Simulation summary

[HSE06] Mg3CdHf4Co6 (Pm): density of states within about 0.4 eV of the Fermi level = 0.554 states/eV per atom
[LDA] Pt3NiTe8 (R-3m), on the lattice of Pt3NiSe8: density of states within about 0.4 eV of the Fermi level = 0.482 states/eV per atom
[r2SCAN] TiNb15 (Pm-3m): density of states within about 0.4 eV of the Fermi level = 1.410 states/eV per atom
[r2SCAN+D3(BJ)] Mg4BC (P3m1): density of states within about 0.4 eV of the Fermi level = 0.274 states/eV per atom
[r2SCAN] mu-Nb7Co6, +1.5% uniaxial strain along [11-20]: density of states within about 0.4 eV of the Fermi level = 1.009 states/eV per atom, energy relative to the unstrained cell = 2.717 meV/atom, uniaxial stress, positive in tension = 4.482 GPa
[r2SCAN] CoNiPt2 (Pmmm), Pmmm order with 50% unlike pairs: density of states within about 0.4 eV of the Fermi level = 0.947 states/eV per atom, spin polarisation near the Fermi level = -59.11 %, largest spin moment on one atom = 2.160 μB
[HSE06+D3(BJ)] NbS2 (P6_3/mmc), started as P63/mmc: density of states within about 0.4 eV of the Fermi level = 0.465 states/eV per atom, shear modulus (Hill average) = 51.53 GPa, Young's modulus (Hill average) = 122.0 GPa, elastic constant C11 = 210.0 GPa, elastic constant C12 = 54.92 GPa, elastic constant C13 = 10.88 GPa
[r2SCAN] Mg3Sn3Se4Te2 (C2/m): density of states within about 0.4 eV of the Fermi level = 0.057 states/eV per atom